crystal	symmetry	case	experiment	functional	result
α-PbO2-type SnO2	Pbcn	(001) surface, 7.9 Å film	SnO2 (P42/mnm): electron affinity 4.8 eV	HSE06@PBE	electron affinity χ 6.70 eV
Pd5TlAs	P4/mmm, tetragonal	neutral Tl vacancy defect, periodic cell with 28 atoms	-	revTPSS	electronic DOS in a window of about ±0.4 eV centered on the Fermi energy 0.342 states/eV per atom
Hf2N2ClBr	R3m	-	-	DFT (LDA)	hole effective mass (harmonic mean over directions) 0.963 m₀; VRH shear modulus G 27.86 GPa; Hill-averaged Young's modulus 72.79 GPa; C11 198.1 GPa; C12 95.39 GPa
(11-20) Ga2AlAs3 surface	P3m1, trigonal	4.1 Å slab	-	SevenNet-l3i5 (machine-learned potential)	surface energy σ 0.50 J/m²